compound  space group  system  functional  mh* (harmonic average over directions) [m0]  energy difference ΔE with respect to the unstrained lattice [meV atom⁻¹]  average in-plane stress (tensile positive) [GPa]
Ge3SiO8  No. 65  biaxially strained by +1% in the (100) plane  DFT (PBE)  1.359  3.164  5.834